HfO2 in Pca21, Sc on Hf's site, charge 0, spin 1/2, about C1 symmetry, nucleus: O with 3 Hf at 2.10 to 2.19 Å and 1 Sc at 2.31 Å, 2.77 Å from the atom with the most spin by HSE (remark: a lower, rearranged state exists; the electron may be partly the host's own) -> isotropic ¹⁷O HFCC -4.01 MHz, ¹⁷O anisotropic HFCC A_aniso (A∥ = A_iso + 2A_aniso) -4.01 MHz, ¹⁷O quadrupole coupling constant -1.46 MHz, η_EFG 0.35, Voronoi spin population of the atom 0.020 electrons, atomic s spin population ρ_s (PAW sphere) 0.001 electrons
fluorinated rutile SnO₂(110) (9.3 F/nm²), reaction Sn* + 4 F* + 4 H2(g) → Sn vacancy + SnH4(g) + 4 HF(g) at a top Sn atom (originally bonded to 5 O and 1 F), 1.29 nm^2 surface supercell by ωB97M-V//r²SCAN+rVV10 (remark: r2SCAN+rVV10 missed its lab check on which materials etch; sensitive to the slab's thickness; the last uptake includes an O atom's return to its site) -> overall reaction energy, normalised to the number of atoms removed 7.08 eV